{"compound": "Sc5RhAg4", "space_group": "P4/mmm", "system": "(101) surface, 6.5 Å film", "method": "optB88-vdW", "calculated band gap E_g [eV]": 0.00}
{"compound": "ScPbIO₆", "space_group": "P312", "system": "neutral Cu interstitial, cell size N_atoms = 27", "method": "PBEsol", "calculated gap between the highest occupied and lowest unoccupied levels [eV]": 0.000}
{"compound": "NaLaHf₂O₆", "space_group": "Imm2", "method": "HSE06", "calculated width of the largest electronic gap close to E_F [eV]": 5.628, "calculated gap between the highest occupied and lowest unoccupied levels [eV]": 5.628}
{"compound": "Pd₈Al", "system": "(001)-oriented film, ~8 Å thick, outermost Al replaced by Si", "method": "PBEsol", "average nearest-neighbor distance [Å]": 2.552, "vertical distance between the top and bottom atoms [Å]": 5.849, "nearest-neighbor distance between a substituted site and the rest of the film [Å]": 2.441}
{"compound": "Ti₂Ni₃ (0 0 1)", "space_group": "Cmcm", "system": "4.3 Å thick layer", "method": "r²SCAN", "density of electronic states g(E) within roughly 0.2 eV on either side of the Fermi level [states/eV per atom]": 0.922}
{"compound": "MoPd5", "system": "(10-10) film, about 8 Å thick ({11-20} on the underlying hexagonal axes), with Pt for the outermost Pd", "method": "HSE06", "density of electronic states g(E) within roughly 0.2 eV on either side of the Fermi level [states/eV per atom]": 0.648}
{"compound": "AcAt3", "space_group": "P63/m", "system": "(0001) surface, 12.3 Å film", "method": "PBEsol", "CBM depth below vacuum [eV]": 3.17}
{"compound": "FeCo₄Ni₂", "space_group": "R3m", "method": "MEAM (force field)", "softest optical mode frequency at q = 0 (negative if unstable) [cm^-1]": 67.05}
{"compound": "CsRb₃Cd₂Sn₂", "space_group": "Pm", "method": "PET-MAD-S 1.6 (machine-learned potential)", "E_form [eV per atom]": -0.28}
{"compound": "Sc3Zr2N4", "space_group": "R-3m", "method": "SevenNet-l3i5 (machine-learned potential)", "bulk modulus B [GPa]": 157}
{"compound": "Sn3GeSi", "space_group": "Cm", "system": "neutral Ge-on-Sn antisite (site 5 of 6), 30-atom cell", "method": "r²SCAN", "calculated gap between the highest occupied and lowest unoccupied levels [eV]": 0.000}
{"compound": "AgAl", "space_group": "P4/mmm", "method": "SOGGA", "density of electronic states g(E) within roughly 0.2 eV on either side of the Fermi level [states/eV per atom]": 0.344}
{"compound": "NiCuAl", "space_group": "Cmcm", "method": "LDA", "density of electronic states g(E) within roughly 0.2 eV on either side of the Fermi level [states/eV per atom]": 0.305}
{"compound": "ordered CdS₀.₇₅Se₀.₂₅", "space_group": "C2/m", "system": "substitutional Br impurity at the S site (site 2 of 2), substituted fraction x = 1/12", "method": "HSE06", "calculated width of the largest electronic gap close to E_F [eV]": 0.751, "calculated gap between the highest occupied and lowest unoccupied levels [eV]": 0.000}
{"compound": "Ga₄AlP₄As (1 0 0)", "space_group": "I-4m2", "system": "7.8 Å thick layer", "method": "mBEEF", "calculated band gap E_g [eV]": 1.59}
{"compound": "CuAu-type copper indium sulfide", "system": "substitutional Bi impurity at the S site, substituted fraction x = 1/16", "method": "PBEsol", "remark": "doubtful: the moment doesn't fit the electron count, so bands are partly filled on this k-mesh", "net μ_spin per cell [Bohr magnetons]": 0.797, "maximum spin magnetic moment on a single atom [Bohr magnetons]": 0.135}
{"compound": "WMo₂Ru₅", "space_group": "Fmm2", "system": "neutral Ru on the Mo site, 32-atom host supercell, chemical potentials taken from the elemental phases", "method": "GAM", "remark": "doubtful: it includes the strain energy of another functional's geometry", "formation energy [eV]": -0.30}
{"compound": "VCr₂Mn (1 1 0)", "space_group": "F-43m", "system": "6.0 Å thick layer", "method": "r2SCAN+rVV10", "remark": "doubtful: the run may have ended in a false, metastable or unconverged electronic or spin state", "density of electronic states g(E) within roughly 0.2 eV on either side of the Fermi level [states/eV per atom]": 0.852, "spin polarisation of the electronic states near the Fermi level [%]": 20.66, "maximum spin magnetic moment on a single atom [Bohr magnetons]": 3.693}
{"compound": "L12 FePt₃", "system": "substitutional Pb impurity at the Pt site, substituted fraction x = 1/24", "method": "OFR2", "remark": "not the ground state; doubtful: it includes the strain energy of another functional's geometry", "substitution energy E_sub [eV]": 1.21}
{"compound": "Rh₅Pt₃ (1 1 0)", "space_group": "P4/mmm", "system": "7.7 Å thick layer", "method": "HSE06", "remark": "doubtful", "density of electronic states g(E) within roughly 0.2 eV on either side of the Fermi level [states/eV per atom]": 0.967}
{"compound": "Zr₄InC₂S", "space_group": "P-6m2", "system": "neutral C self-interstitial, 32-atom host supercell, chemical potentials taken from the elemental phases", "method": "HSE06", "remark": "doubtful: it includes the strain energy of another functional's geometry", "formation energy [eV]": 2.85}
{"compound": "Zn₄P₆N₁₂O", "space_group": "I-43m", "system": "substitutional Ga impurity at the Zn site, substituted fraction x = 1/8", "method": "LDA", "net μ_spin per cell [Bohr magnetons]": 0.998, "maximum spin magnetic moment on a single atom [Bohr magnetons]": 0.307}
{"compound": "W2Fe3P", "space_group": "P63/mmc", "system": "neutral Fe-on-P antisite, 36-atom cell, from the pure elements", "method": "PBEsol", "formation energy [eV]": 1.54}
{"compound": "PbCd₃Se₂Te₂ (0 1 0)", "space_group": "Amm2", "system": "15.1 Å thick layer", "method": "PBEsol", "ionisation energy [eV]": 5.15}